DFT results

K3Cu3P2 (R-3m)
functional: HSE06 hybrid DFT
calculated direct gap E_g,dir: 2.066 eV

ordered Mg0.2Cd0.8S0.6Te0.4 (R3m)
functional: DFT-LDA
remark: doubtful: the gap is so narrow that the bands may be crossed or inverted
calculated direct gap E_g,dir: 0.015 eV

ordered In0.25Al0.75Sb (P-43m), at p = 3 GPa
functional: DD-PBE0
calculated direct gap E_g,dir: 1.280 eV

chalcostibite CuSbS2, at p = 6 GPa
functional: BEEF-vdW
calculated direct gap E_g,dir: 1.175 eV
measured: CuSbS2 (Pnma) at ambient pressure: smallest direct gap = 1.6 eV (300 K, optical absorption)

La2ZnPtO6 (R-3)
functional: evGW@r2SCAN
calculated direct gap E_g,dir: 4.185 eV

ScCuOSe (P4/nmm), at the lattice parameters of ScCuOS
functional: DD-RSH-CAM
calculated direct gap E_g,dir: 3.064 eV

antifluorite Ca2Si, +1.5% [001] uniaxial strain
functional: M05
calculated direct gap E_g,dir: 1.707 eV
measured: unstrained Ca2Si (Pnma): band gap = 0.9 eV (298 K)

RbO2Cl (Cmcm), strained +5.4% in shear between [001] and [100]
functional: HSE06 hybrid DFT
calculated direct gap E_g,dir: 4.811 eV